First-principles data

Sb(N3)3 in P-1 | r2SCAN+rVV10 | theoretical lowest direct bandgap including spin-orbit interaction: 2.63 eV
La3ZnGaSe7 in P63 | r2SCAN+rVV10 shifted to the HSE06 gap | theoretical E_onset − Eg: 0.55 eV | threshold energy for direct absorption of 10 per micrometer: 3.38 eV | linear absorption coefficient (direct transitions, 589 nm): 0.00 per μm | ideal solar cell efficiency for a 0.5 μm thick absorber with direct absorption only: 4.3 %
Ag₂I₂Cl₅ in C2/m | r2SCAN+rVV10 | volume per atom: 31.8 A^3/atom
ZnAuNi₆N₂ in Fm3̄m | r²SCAN | Drude plasma frequency: 3.74 eV | rms Fermi velocity ⟨v_F²⟩^(1/2): 2.55 ×10⁵ m/s | resistivity–mean free path product (ρλ): 10.2 ×10⁻¹⁶ Ω m² | transport spin polarization Pt: -6 %
Ba₃Sb₄O in P2₁/c | r2SCAN+rVV10 | elastic constant C46: -3.1 GPa
Ti₃YSr₄O₁₂ in Im3̄m | r²SCAN | L* value: 43 | CIELAB red-green coordinate a*: 0.00 | color parameter b*: -6 | C*ab: 6
LaEuPd4P4 in P4/mmm | r²SCAN | EFG tensor eigenvalue Vzz for La: -1.25 ×10²¹ V/m² | asymmetry parameter η of the La EFG tensor: 0.00 | magnitude of the La quadrupole coupling constant: 6.24 MHz | highest ν_NQR(La): 1.34 MHz | EFG tensor eigenvalue Vzz for Eu: -2.80 ×10²¹ V/m² | asymmetry parameter η of the Eu EFG tensor: 0.12
CuIrHf₂ in Fm3̄m | r²SCAN | mean Bader basin volume V_Bader of Hf: 13.4 Å3 | mean Bader basin volume V_Bader of Ir: 26.0 Å3 | mean Bader basin volume V_Bader of Cu: 15.7 Å3
BaCu2Au9 in I41/amd | r²SCAN | density of states at the Fermi level: 0.28 per eV per atom
GaNi₇Sb₂As₂ in I4/mmm | r²SCAN | spectral reflectance R(λ) at 450 nm: 59 % | spectral reflectance R(λ) at 550 nm: 64 % | spectral reflectance R(λ) at 633 nm: 65 % | spectral reflectance R(λ) at 650 nm: 66 %
RhMgLa in Pnma | r²SCAN | elastic constant C44: 23.2 GPa | elastic constant C55: 24.6 GPa | elastic constant C66: 35.9 GPa
Zn₂CsHP₂O₈ in Cmce | r²SCAN | average Bader charge of Cs: 0.93 e | average Bader charge of Zn: 1.41 e | average Bader charge of H: 0.66 e | average Bader charge of P: 3.87 e | average Bader charge of O: -1.52 e
In₄AgPd₃Sr₂ in P4̄m2 | r²SCAN | density of states at the Fermi level: 0.49 per eV per atom
VSe₂O₆ in P2₁/c | r2SCAN+U | elastic constant C11: 123 GPa | elastic constant C12: 23.5 GPa | elastic constant C13: 16.0 GPa | elastic constant C22: 29.1 GPa | elastic constant C23: 24.5 GPa | elastic constant C33: 46.7 GPa
Mn₂YSi₂C in P4/mmm | r²SCAN | dNN(Mn–C): 1.98 Å | distance between nearest silicon atoms: 2.33 Å | dNN(Y–C): 2.63 Å
Pu₂ScTl₃Te₆ in C2/m | r2SCAN+rVV10 | heat of formation: -1.05 eV atom⁻¹
BaCaCuGeSi2 in Fmmm | r²SCAN | heat of formation: -0.52 eV atom⁻¹
TlMn3S6 in P-3m1 | r2SCAN+rVV10 | theoretical energy gap: 0.00 eV
CaFeAl3 in Pm-3m | r²SCAN | real part of the dielectric function at 633 nm: 16 | imaginary part of the dielectric function at 633 nm: 14
Ag₈Cr in I4/mmm | r²SCAN | EFG tensor eigenvalue Vzz for Cr: -0.36 ×10²¹ V/m² | asymmetry parameter η of the Cr EFG tensor: 0.00 | magnitude of the Cr quadrupole coupling constant: 1.31 MHz | highest ν_NQR(Cr): 0.657 MHz
Lu2Ru3Si5 in P4/mnc | r²SCAN | absorptive part of the interband relative permittivity at 3 eV: 15 | absorptive part of the interband relative permittivity at 5 eV: 11
Ga₄InZn₃La₂ in P4̄m2 | r²SCAN | dNN(Zn–Ga): 2.44 Å | dNN(In–Ga): 2.70 Å | dNN(La–Ga): 3.30 Å
C24H32CuN8O4S2 in P-1 | r2SCAN+rVV10 | elastic constant C24: 1.8 GPa | elastic constant C25: 1.6 GPa | elastic constant C26: 4.6 GPa | elastic constant C34: 5.0 GPa | elastic constant C35: -0.3 GPa | elastic constant C36: -0.9 GPa
InZn₃Pt₄Ca₂ in P4̄m2 | r²SCAN | shear modulus G: 25.2 GPa | tensile modulus: 70.0 GPa | Poisson ratio (ν): 0.39 | ρ: 10.1 g/cm^3 | hydrostatic bulk modulus: 102 GPa | elastic anisotropy (universal index): 0.27
TiIn₂RbI₆ in P1 | r2SCAN+U+rVV10 | heat of formation: -0.85 eV atom⁻¹
C₁₂H₈AgN₃O₃S in P1̄ | r2SCAN+rVV10 | elastic constant C45: 5.2 GPa | elastic constant C46: 1.4 GPa | elastic constant C56: 2.1 GPa
Pb₂Mg₂Ba in P4/nmm | r²SCAN | unscreened free-electron (Drude) plasma energy: 4.27 eV | minimum unscreened ħω_p over polarizations: 0.73 eV | energy of the lowest-lying plasmon: 10.76 eV | opaque-surface solar absorptance α_sol: 46 % | fraction of daylight transmitted by a 10-nm-thick film: 19 % | width of the hyperbolic region: 0.83 eV
In4Ga5Sn in P4/nmm | r²SCAN | real part of the dielectric function at 633 nm: -35 | imaginary part of the dielectric function at 633 nm: 27
RuCoFe₂P₂ in Pmc2₁ | r²SCAN | on-site magnetic moment m_Co: 0.63 μB | on-site magnetic moment m_Ru: 0.25 μB
GaZnMn₄N₂ in P6̄m2 | r²SCAN | dNN(Mn–N): 2.02 Å | dNN(Mn–Ga): 2.69 Å | dNN(Mn–Zn): 2.71 Å
GaGd in Cmcm | r²SCAN | ρλ along the worst axis: 29.2 ×10⁻¹⁶ Ω m² | transport spin polarization Pt: 26 %
PuOCl₄ in I4/m | r2SCAN+rVV10 shifted to the HSE06 gap | ordinary refractive index at 589 nm: 3.12 | RI at 589 nm (along c): 2.49